Computed values

1. monoclinic hafnium dioxide, vacancy–vacancy complex (V(O)–V(O)), charge -3, spin 1/2, on the O site with 4 Hf at a mean 2.20 Å and the O site with 4 Hf at a mean 2.20 Å, about Ci symmetry, nucleus: Hf with 7 O at 2.06 to 2.26 Å, 3.37 Å from the atom with the most spin, mean of 2 alike: PBEsol on HSE06 geometries net spin on the atom (in its Voronoi cell) 0.005 electrons
2. hafnium zirconate (HfZrO₄) (Pc), substitutional titanium on the hafnium site, polar orthorhombic phase, Hf and Zr in alternate (001) planes, charge +2, spin 1, about C1 symmetry, nucleus: Zr with 7 O at 2.10 to 2.23 Å, 2.19 Å from the atom with the most spin: hybrid DFT (HSE06) (remark: a lower, rearranged state exists) net spin on the atom (in its Voronoi cell) -0.012 electrons, net s spin on the atom (in its PAW sphere) -0.002 electrons, net p spin on the atom (in its PAW sphere) -0.001 electrons, net d spin on the atom (in its PAW sphere) -0.009 electrons
3. beta-trisilicon tetranitride, substitutional arsenic on the nitrogen site, charge -3, spin 1/2, on the N site with 3 Si at a mean 1.74 Å, about C1 symmetry, nucleus: Si with 4 N at 1.71 to 1.75 Å, 3.44 Å from the atom with the most spin: r²SCAN on HSE06 geometries (remark: this charge is never the stable one) net spin on the atom (in its Voronoi cell) 0.007 electrons
4. elemental silicon (Si), cobalt in an interstitial position, charge +1, spin 1, about Td symmetry, nucleus: Co with 10 Si at 2.42 to 2.74 Å, part of the defect and with the most spin: r²SCAN on HSE06 geometries net spin on the atom (in its Voronoi cell) 1.637 electrons
5. α-quartz silicon(IV) oxide (P3₂21), hydrogen–vacancy complex (Hᵢ–V(Si)), charge +1, spin 1, about C1 symmetry, nucleus: Si with 4 O at 1.61 to 1.62 Å, 3.29 Å from the atom with the most spin: r²SCAN on HSE06 geometries net spin on the atom (in its Voronoi cell) 0.000 electrons
6. 3C-carborundum (F-43m), hydrogen–vacancy complex (Hᵢ–V(Si)), 3C polytype, charge 0, spin 3/2, about C3v symmetry, nucleus: Si with 4 C at 1.85 to 1.89 Å, 1.85 Å from the atom with the most spin, mean of 6 alike: hybrid DFT (HSE06) (remark: a state with opposed spins is lower; not HSE06's ground state) net spin on the atom (in its Voronoi cell) 0.009 electrons, net s spin on the atom (in its PAW sphere) -0.004 electrons, net p spin on the atom (in its PAW sphere) -0.009 electrons, net d spin on the atom (in its PAW sphere) 0.012 electrons
7. beta-gallia, substitutional tungsten on the gallium site, charge +2, spin 1/2, on the Ga site with 6 O at a mean 2.00 Å, about Cs symmetry, nucleus: W with 6 O at 1.91 to 2.07 Å, part of the defect and with the most spin: PBEsol on HSE06 geometries net spin on the atom (in its Voronoi cell) 0.697 electrons
8. sinoite (disilicon dinitride oxide), vacancy–vacancy complex (V(O)–V(O)), charge +1, spin 1/2, about Cs symmetry, nucleus: Si with 1 O at 1.63 Å and 3 N at 1.71 to 1.76 Å, 2.94 Å from the atom with the most spin, mean of 2 alike: DD-PBE0 on HSE06 geometries (remark: this charge is never the stable one) net spin on the atom (in its Voronoi cell) 0.004 electrons